Calculated properties

Calculations on Pd6Se (R-3m, no. 166) (uniaxially strained by +2% along [1-100], zero transverse strain) with DFT-PBEsol (remark: doubtful: the average over energy may be far from the value at the Fermi level itself, and can even change the other way) yield a density of states within about 0.2 eV of the Fermi level of 0.800 states/eV per atom.

With DFT (r2SCAN), we obtain for RbMoBr6 (R-3m, no. 166) an energy of formation of -1.10 eV/atom.